DFT results

MoIr3 (P63/mmc), Y substituting for Ir, 1 in 18 | rVV10 | D(E) averaged from about 0.4 eV below to about 0.4 eV above EF 0.733 states/eV per atom